Task: estimate the r²SCAN0 result for trigonal Ag2 As2 Ba1 Ca1 (P$\bar{3}$m1) (+1.5% uniaxial strain along [11-20], other dimensions held).
Answer: calculated minimum vertical band gap 1.327 eV

Task: estimate the HSE06+D3(BJ) result for C6F4Br2 (P21/c) (on the lattice of C6F4I2).
Answer: calculated minimum vertical band gap 4.421 eV

Q: What does DFT-LDA give for SnPtS4 (P3m1) (-2% biaxial strain in the (0001) plane)?
A: The calculated minimum vertical band gap is 1.431 eV.

Task: estimate the HSE06 hybrid DFT result for rhombohedral Ge1 S6 Sn2 (R$\bar{3}$) (at 3 GPa).
Answer: calculated minimum vertical band gap 2.123 eV

Q: What does DSH give for Ga2SiGeO6 (P31m) (at 3 GPa)?
A: The calculated minimum vertical band gap is 6.313 eV.

Q: What does r2SCAN meta-GGA give for c-In$_{2}$O$_{3}$ (-1.5% biaxial strain in the (111) plane)?
A: The calculated minimum vertical band gap is 1.702 eV.
Measurements on unstrained In2O3 (Ia-3) find an optical gap of 3.7 eV.

Q: What does DD-PBE0 give for triclinic C$_{2}$H$_{6}$N$_{10}$S$_{2}$ (P$\bar{1}$) (at 3 GPa)?
A: The calculated minimum vertical band gap is 3.891 eV.

Q: What does TASK give for orthorhombic B1 Ga1 O4 Sn1 (Pnma)?
A: The calculated minimum vertical band gap is 4.417 eV.

Q: What does GW (G0W0@PBE) give for rhombohedral Ag6 As1 O8 P1 (R3) (-4.5% biaxial strain in the (10-10) plane, other dimensions held)?
A: The calculated minimum vertical band gap is 1.469 eV.

Task: estimate the optB88-vdW result for cubic Ca3 O6 W1 (Fm$\bar{3}$m) (at 3 GPa).
Answer: calculated minimum vertical band gap 2.928 eV

Q: What does HSE06 hybrid DFT give for rhombohedral Au3 Fr1 K2 Sb2 (R$\bar{3}$m) (on the lattice of FrK2Ag3Sb2)?
A: The calculated minimum vertical band gap is 1.575 eV.

Q: What does DFT (PBEsol) give for orthorhombic Au1 H3 K4 (Fmmm)?
A: The calculated minimum vertical band gap is 2.181 eV.

Task: estimate the HSE06 hybrid DFT result for monoclinic C3 Hg1 Mg2 N6 (C2/m).
Answer: calculated minimum vertical band gap 3.003 eV

Q: What does DFT-LDA give for orthorhombic Al1 B1 N2 (Pmma)?
A: The calculated minimum vertical band gap is 2.658 eV.

Q: What does AM05 give for tetragonal Ge1 O3 Ti1 (P4mm)?
A: The calculated minimum vertical band gap is 2.663 eV.

Task: estimate the HSE06+D3(BJ) result for monoclinic S4 Se1 Te3 W4 (Cm) (-1.6% uniaxial strain along [010]).
Answer: calculated minimum vertical band gap 0.585 eV

Task: estimate the r2SCAN meta-GGA result for B1 BeO.
Answer: calculated minimum vertical band gap 9.625 eV
Experimentally, BeO (P63mc) has a band gap of 10.6 eV.

Task: estimate the HSE06 hybrid DFT result for trigonal F6 Mg1 Ti1 (P$\bar{3}$1c) (+3% uniaxial strain along [0001]).
Answer: calculated minimum vertical band gap 6.993 eV, energy relative to the unstrained structure 3.326 meV/atom and uniaxial stress (tension positive) 3.150 GPa

Q: What does HSEsol give for trigonal Ge1 S7 Sb4 (P$\bar{3}$m1)?
A: The calculated minimum vertical band gap is 0.717 eV.

Q: What does HSE06 hybrid DFT give for trigonal O8 Si1 Sn1 Zn4 (P3m1)?
A: The calculated minimum vertical band gap is 3.117 eV.

Task: estimate the DFT-LDA result for orthorhombic Cl1 I1 Sn1 (Pnma) (+1% uniaxial strain along [010]).
Answer: calculated minimum vertical band gap 2.279 eV

Task: estimate the DFT (PBEsol) result for tetragonal Ge1 Li2 Ra1 Se4 (I$\bar{4}$2m).
Answer: calculated minimum vertical band gap 1.305 eV

Q: What does rVV10 give for CCl3F3Ge (C2/m)?
A: The calculated minimum vertical band gap is 4.103 eV.

Q: What does DFT-LDA give for SrSnSe2 (Pmc21)?
A: The calculated minimum vertical band gap is 0.370 eV.